First-principles data

Task: estimate the r2SCAN+rVV10 result for a surface Al atom (bonded to 6 Ru and 3 Al, and to 2 C and Ru of the adsorbate; 0.1 Å below the adsorbate-free surface's top heavy atom) beside intact adsorbed tricarbonyl(1,3-cyclohexadiene)ruthenium on bare RuAl(110) (coverage 1.00 per nm²).
Answer: distance from surface Al to the bonded Ru atom of the adsorbate 2.67 Å